According to r2SCAN+rVV10 shifted to the HSE06 gap, C14H10ClNO2 (space group Cc) has a threshold energy for direct absorption of 1 per micrometer of 3.88 eV, a computed absorption onset relative to the band gap of 0.04 eV, a threshold energy for direct absorption of 10 per micrometer of 4.82 eV, a direct absorption coefficient at 589 nm of 0.00 per μm and an ideal solar cell efficiency η (thickness L = 0.5 μm, direct absorption) of 0.1 %.